{"formula": "TiVO4", "sg": "Pnc2, no. 30", "xc": "r²SCAN", "net moment [μB/atom]": 0.17}
{"formula": "CoPtF6", "sg": "R-3, no. 148", "case": "(10-10) in-plane biaxial strain of +0.8%", "xc": "r²SCAN", "net moment [μB/atom]": 0.38}
{"formula": "AlCo3Pt2", "sg": "P2/m, no. 10", "xc": "TASK", "net moment [μB/atom]": 0.97}
{"formula": "MnIn", "sg": "P6/mmm, no. 191", "xc": "PBEsol+SOC", "net moment [μB/atom]": 1.58}
{"formula": "ZrCr2Mn", "sg": "F-43m, no. 216", "case": "constrained to the TiCr2Mn lattice", "xc": "GGA-PBEsol", "net moment [μB/atom]": 0.00}
{"formula": "NiCo2In3", "sg": "P4/mmm, no. 123", "xc": "rVV10", "net moment [μB/atom]": 0.22}
{"formula": "Cu2CoCrO4", "sg": "C2/m, no. 12", "case": "(001) in-plane biaxial strain of -1.2%", "xc": "GGA-PBEsol", "net moment [μB/atom]": 0.00}
{"formula": "NiWO4", "sg": "P2/c, no. 13", "case": "under biaxial strain of +2% in the (001) plane, other dimensions fixed", "xc": "PBEsol0", "remark": "not the ground state", "net moment [μB/atom]": 0.33}
{"formula": "Mn8N", "sg": "Fm-3m", "xc": "r²SCAN", "net moment [μB/atom]": 3.20}
{"formula": "NiPd5Ag2", "sg": "P2/m, no. 10", "xc": "r²SCAN", "net moment [μB/atom]": 0.26}
{"formula": "L21 TaNi2Al", "case": "constrained to the HfNi2Al lattice", "xc": "LAK", "net moment [μB/atom]": 0.00}
{"formula": "CoMn3Ni4", "sg": "P4/mmm", "xc": "OFR2", "remark": "not the ground state", "net moment [μB/atom]": 1.09}
{"formula": "Ni2SiO4 spinel", "case": "(110) in-plane biaxial strain of +1.6%", "xc": "DFT-LDA", "net moment [μB/atom]": 0.57}
{"formula": "VFe2Ni", "sg": "P4/mmm, no. 123", "case": "under an applied pressure of 2.5 GPa", "xc": "r²SCAN", "remark": "doubtful", "net moment [μB/atom]": 0.70}
{"formula": "CrSeTe", "sg": "P3m1, no. 156", "xc": "v2-sregTM", "net moment [μB/atom]": 0.82}
{"formula": "Co2AlGe", "sg": "P4/mmm, no. 123", "xc": "r²SCAN", "net moment [μB/atom]": 0.34}
{"formula": "MnCo3B2", "sg": "Fmm2", "xc": "rev-vdW-DF2", "net moment [μB/atom]": 0.89}
{"formula": "Mg3Pt6CoNi2", "sg": "C2/m, no. 12", "xc": "GAM", "remark": "doubtful: it relaxed to a cell whose proportions differ from the given one's by over 8%", "net moment [μB/atom]": 0.36}
{"formula": "B2 MnPd", "case": "(001) in-plane biaxial strain of +1.2%", "xc": "TM", "remark": "not the ground state", "net moment [μB/atom]": 2.22}
{"formula": "Cd2Fe3Si", "sg": "R-3m, no. 166", "xc": "r²SCAN", "net moment [μB/atom]": 1.26}
{"formula": "Hf2VW", "sg": "Fm-3m, no. 225", "xc": "GGA-PBEsol", "net moment [μB/atom]": 0.64}
{"formula": "TiAgSn", "sg": "F-43m, no. 216", "xc": "r²SCAN", "remark": "not the ground state", "net moment [μB/atom]": 0.30}
{"formula": "TiAgAu", "sg": "I4mm, no. 107", "xc": "r²SCAN", "net moment [μB/atom]": 0.22}
{"formula": "Zr2TiAl", "sg": "Fm-3m", "xc": "r²SCAN", "net moment [μB/atom]": 0.62}
{"formula": "Sc4TiVCo6", "sg": "C2/m, no. 12", "xc": "PBEsol+SOC", "remark": "doubtful: the result may owe much to the strain of another method's geometry", "net moment [μB/atom]": 0.27}
{"formula": "Co2PdPt5", "sg": "I4/mmm, no. 139", "case": "[001] axis strained uniaxially by +1.2%", "xc": "HISS", "net moment [μB/atom]": 0.91}
{"formula": "LaMnFeSn2", "sg": "I-4m2, no. 119", "xc": "HSE03", "remark": "not the ground state", "net moment [μB/atom]": 1.42}
{"formula": "VOsPt2", "sg": "P4/mmm", "xc": "MS0", "net moment [μB/atom]": 0.15}
{"formula": "FeIr4Ge3", "sg": "P4/mmm, no. 123", "xc": "r²SCAN", "net moment [μB/atom]": 0.52}
{"formula": "FePt2Ni", "sg": "P4/mmm, no. 123", "xc": "DFT-LDA", "net moment [μB/atom]": 1.08}
{"formula": "KMnSe2", "sg": "I-4m2, no. 119", "xc": "r²SCAN", "net moment [μB/atom]": 1.00}
{"formula": "WFe2Ni", "sg": "P4/mmm", "case": "at 5 GPa", "xc": "WC", "net moment [μB/atom]": 0.42}